At the r2SCAN level, BaPd3Al2 (P6/mmm) shows a computed VBM–CBM gap of 0.00 eV. According to r2SCAN, the (110) surface of MgZnSi2P4 (I-4) has a surface formation energy of 0.91 J/m². At the r2SCAN level, EuIr4In2Ge4 (I-42m) shows an elastic shear modulus of 82 GPa and a Young's modulus of elasticity of 208 GPa. According to r2SCAN, L10 PtCd has a total magnetic moment per atom of 0.00 Bohr magnetons per atom. According to PET-OMat, by classical dynamics, Y4Co4Ga (C2/m) (temperature: 1600) has a mean α_L (300–1600 K) from uMLIP molecular dynamics of 13.6 ×10⁻⁶ K⁻¹. According to r2SCAN, the rutile-type iridium oxide(210) surface has a surface formation energy of 2.12 J/m². At the r2SCAN level, Sr2Hf3O8 (C2/m) shows a computed minimum direct energy gap of 5.07 eV. At the r2SCAN level, SnIrS (P21/c) shows a formation energy of -0.52 eV per atom. According to r2SCAN, Sr3Ga2P4 (C2/c) has an ε_∞ (r2SCAN) of 8.18. According to r2SCAN, the Cs2ZnZrSe4(001) surface (Fddd) has an ionization potential (IP) of 4.85 eV. At the r2SCAN level, Zr3Mn8Zn (P3m1) shows a computed VBM–CBM gap of 0.00 eV. According to r2SCAN, Ru2Si3 (Pbcn) has an elastic shear modulus of 128 GPa and a Young's modulus of elasticity of 321 GPa.